Calculated properties

Task: estimate the HSE result for Si5CGe4 (I-4m2) (at 3 GPa).
Answer: volume 18 A^3/atom

Q: What does r²SCAN give for ordered Sn0.25Ge0.75S0.5Se0.5 (R3m) (-0.5% biaxial strain in the (0001) plane) (remark: doubtful: it relaxed to a cell whose proportions differ from the given one's by over 8%)?
A: The volume is 24 A^3/atom.

Q: What does SevenNet-l3i5+D3(BJ) (machine-learned potential) give for Al2Ge4O11 (P-1)?
A: The volume is 14 A^3/atom.

Q: What does PET-OMAD-S (machine-learned potential) give for GeSiC (Imm2)?
A: The volume is 14 A^3/atom.